Relaxed structures from a DFT study of S on As's site next to a vacancy of Ga in GaAs (F-43m)

They can include metastable forms and reference structures, such as a clean host or a free molecule. Learned potentials proposed many of the starting structures, and made any amorphous part.

A periodic cell (As127Ga127S, charge -2), relaxed in r2SCAN:
255
Lattice="-11.3357 11.3357 11.3357 11.3357 -11.3357 11.3357 11.3357 11.3357 -11.3357" pbc="T T T"
Ga 11.333 8.5 -8.499
As 12.753 7.086 -7.083
As 9.912 9.914 -7.082
As 7.083 12.751 -7.084
Ga 11.333 5.669 -5.667
Ga 8.486 8.49 -5.67
Ga 11.327 11.337 -5.658
Ga 8.503 14.164 -5.659
As 9.916 7.085 -4.251
As 7.079 9.915 -4.253
As 12.755 4.257 -4.246
As 4.252 12.751 -4.249
Ga 11.338 2.836 -2.832
Ga 17.011 2.845 -2.845
Ga 8.493 5.667 -2.839
Ga 14.167 5.683 -2.822
Ga 5.657 8.491 -2.844
Ga 11.324 8.513 -2.825
Ga 8.494 11.332 -2.822
Ga 5.679 14.157 -2.822
Ga 2.84 16.994 -2.826
As 7.085 1.414 -1.416
As 12.754 1.416 -1.418
As 4.243 4.249 -1.426
As 9.917 4.254 -1.417
As 15.586 4.253 -1.417
As 7.081 7.084 -1.42
As 12.751 7.105 -1.401
As 4.248 9.915 -1.422
As 9.923 9.929 -1.408
As 1.418 12.751 -1.417
As 7.099 12.761 -1.402
As 4.26 15.584 -1.41
As 1.419 18.42 -1.416
Ga 0.002 0 -0.002
Ga 5.675 -0.007 0.01
Ga 2.833 2.831 -0.002
Ga 8.503 2.834 0.002
Ga 14.17 2.836 -0.001
Ga 5.662 5.667 -0.008
Ga 11.332 5.679 0.004
Ga 2.831 8.49 -0.015
Ga 8.494 8.517 -0.006
Ga 5.679 11.332 -0.007
Ga 2.842 14.164 0.002
Ga 0 17.002 0.002
Ga 11.229 11.431 0.063
Ga 8.579 14.09 0.078
As 1.417 -1.418 1.419
As 18.42 -1.417 1.415
As 4.252 1.416 1.419
As 9.918 1.413 1.417
As 15.59 1.414 1.411
As 1.415 4.251 1.415
As 7.084 4.254 1.416
As 12.75 4.253 1.417
As 4.25 7.085 1.415
As 9.918 7.099 1.417
As 1.419 9.914 1.411
As 7.093 9.929 1.422
As 4.262 12.754 1.417
As 1.42 15.586 1.417
Ga 8.564 11.431 2.728
Ga 5.679 -2.846 2.847
Ga 2.833 0 2.84
Ga 8.503 -0.009 2.84
Ga 14.167 -0.009 2.826
Ga 19.836 -0.001 2.832
Ga -0.001 2.834 2.836
Ga 5.669 2.836 2.837
Ga 11.335 2.832 2.834
Ga 17.004 2.831 2.832
Ga -2.833 5.667 2.834
Ga 2.834 5.669 2.832
Ga 8.504 5.679 2.831
Ga 14.169 5.67 2.837
Ga 0.002 8.5 2.832
Ga 5.676 8.513 2.823
Ga 11.338 8.525 2.837
Ga -2.837 11.336 2.837
Ga 2.843 11.337 2.826
Ga 0.001 14.17 2.834
Ga 5.701 14.173 2.831
Ga 2.842 17.002 2.84
As 9.918 -1.429 4.25
As 15.58 -1.425 4.249
As 12.751 1.412 4.25
As 9.918 4.253 4.25
As 7.1 7.105 4.25
As 4.258 9.925 4.249
As 9.933 9.975 4.219
As 1.422 12.754 4.25
As 7.12 12.763 4.241
As -1.42 15.587 4.25
As 4.262 15.587 4.25
As 4.252 -1.419 4.253
As 1.415 1.418 4.256
As 7.083 1.416 4.253
As 15.587 4.249 4.252
As -1.418 4.251 4.255
As 4.255 4.257 4.254
As -4.251 7.084 4.254
As 1.418 7.086 4.252
As 12.751 7.089 4.25
As -1.416 9.917 4.252
Ga 14.142 -2.86 5.641
Ga 8.533 8.543 5.649
Ga 5.693 11.362 5.641
Ga 5.679 -5.661 5.672
Ga 2.83 -2.827 5.676
Ga 8.494 -2.846 5.672
Ga 5.66 0.004 5.676
Ga 11.327 -0.01 5.667
Ga 16.996 -0.008 5.664
Ga 2.832 2.842 5.678
Ga 8.5 2.836 5.669
Ga 14.169 2.828 5.668
Ga -5.66 5.659 5.675
Ga 0.005 5.666 5.677
Ga 5.679 5.683 5.666
Ga 11.338 5.67 5.668
Ga -2.825 8.494 5.675
Ga 2.842 8.509 5.664
Ga 14.177 8.491 5.676
Ga -5.658 11.328 5.676
Ga 0.006 11.336 5.668
Ga -2.837 14.167 5.668
Ga 2.843 14.178 5.666
As 9.924 -4.26 7.074
As 15.573 -4.259 7.072
As 4.249 -4.246 7.089
As 1.414 -1.411 7.093
As 7.079 -1.415 7.089
As 12.75 -1.425 7.079
As -1.418 1.418 7.096
As 4.244 1.419 7.093
As 9.912 1.414 7.089
As -4.245 4.248 7.095
As 12.753 4.249 7.086
As 1.415 4.251 7.097
As 7.084 4.253 7.085
As -7.078 7.077 7.092
As -1.415 7.078 7.095
As 4.254 7.09 7.083
As 9.92 7.094 7.077
As -4.243 9.911 7.092
As 1.418 9.917 7.087
As 7.093 9.931 7.072
As -7.083 12.739 7.088
As -1.416 12.752 7.086
As 4.258 12.755 7.079
As -4.261 15.585 7.077
Ga 8.495 -5.661 8.486
Ga 14.15 -5.7 8.46
Ga 5.657 -2.823 8.512
Ga 11.323 -2.842 8.49
Ga 2.806 0.027 8.528
Ga 8.486 0.002 8.514
Ga 14.165 -0.008 8.495
Ga -0.004 2.837 8.535
Ga 5.656 2.845 8.511
Ga 11.333 2.831 8.503
Ga -2.812 5.645 8.531
Ga 2.837 5.675 8.514
Ga 8.502 5.676 8.497
Ga -5.656 8.489 8.515
Ga 0.012 8.49 8.514
Ga 5.678 8.512 8.491
Ga 11.338 8.503 8.501
Ga -8.495 11.328 8.513
Ga -2.825 11.329 8.51
Ga 2.842 11.34 8.495
Ga 8.533 11.354 8.46
Ga -5.67 14.167 8.501
As 9.918 -7.085 9.904
As 12.751 -4.266 9.898
As 7.081 -4.248 9.92
As 4.238 -1.404 9.927
As 9.916 -1.417 9.919
As 7.064 1.418 9.934
As 4.24 4.245 9.928
As 9.915 4.252 9.919
As -4.242 7.075 9.928
As 1.408 7.069 9.934
As 7.085 7.088 9.916
As -7.078 9.911 9.927
As -1.415 9.909 9.926
As 4.254 9.921 9.914
As 9.92 9.926 9.91
As 7.1 12.754 9.898
As 1.406 1.427 9.954
As -1.412 4.245 9.957
Ga 8.505 -8.498 11.325
Ga 5.662 -5.66 11.337
Ga 11.332 -5.671 11.325
Ga 8.493 -2.829 11.337
Ga 11.333 -0.001 11.335
Ga 8.49 2.837 11.339
Ga 5.651 5.674 11.329
Ga -8.495 8.494 11.345
Ga 2.837 8.49 11.328
Ga 8.502 8.507 11.328
Ga 0.005 11.327 11.338
Ga 5.679 11.338 11.321
Ga 2.815 -2.792 11.368
Ga 5.626 0.019 11.368
Ga 2.737 2.94 11.398
Ga -5.64 5.645 11.359
Ga 0.079 5.59 11.414
Ga -2.812 8.473 11.359
As 7.084 -7.084 12.749
As 9.917 -4.25 12.749
As 9.918 -9.917 12.751
As 4.243 -4.242 12.755
As 1.385 -1.36 12.767
As 7.075 -1.409 12.755
As 4.194 1.449 12.767
As 9.916 1.419 12.753
As -4.214 4.245 12.758
As 7.07 4.251 12.753
As -1.412 7.047 12.758
As -7.075 7.078 12.755
As 4.24 7.076 12.758
As 9.915 7.085 12.752
As -4.245 9.909 12.756
As 1.415 9.907 12.753
As -1.255 1.585 12.915
As 1.248 4.088 12.916
Ga 2.737 5.605 14.064
Ga 5.666 -2.833 14.173
Ga 2.815 0.018 14.224
Ga 5.644 2.831 14.173
Ga -2.756 5.59 14.249
Ga 8.49 5.664 14.166
Ga -0.004 8.468 14.166
Ga 5.656 8.493 14.158
As -1.255 4.088 15.418
As 4.253 -1.42 15.6
S 1.476 1.358 15.646
As 7.08 1.418 15.586
As 4.194 4.236 15.555
As 1.406 7.049 15.577
As -4.236 7.069 15.578
As 7.064 7.069 15.585
Ga -2.772 2.94 16.907
Ga -0.107 5.605 16.907
Ga 0.054 0.018 16.985
Ga 2.815 2.779 16.985
Ga 5.626 5.636 16.985
As 1.43 -1.42 18.423
As -1.403 1.448 18.364
As -4.243 4.245 18.41
As 1.385 4.236 18.364
Ga 0.003 2.831 19.814
As 1.416 1.418 21.251
